Simulation summary

Q: What does PBEsol ΔSCF on r²SCAN+rVV10 geometries give for a surface Ir atom (bonded to 9 Ir, and to Cl of the adsorbate; 1.2 Å below the adsorbate-free surface's top heavy atom; one of 2 alike) beside intact adsorbed WOCl4 on Ir(111) with one fcc-bound O atom per four top-layer Ir atoms (2×2 periodicity) (at a coverage of 0.98/nm²) (remark: its lab check passed, but had no case like this; partly dissociated, with a bond stretched by over 18%; at best metastable, as a reacted form is lower; a bond of the surface opens)?
A: The core-level Ir 4f7/2 binding energy (from the Fermi level, calibrated to one measured line) is 60.55 eV and the core-level Ir 4f7/2 binding-energy shift (relative to the substrate's own line) is -0.26 eV.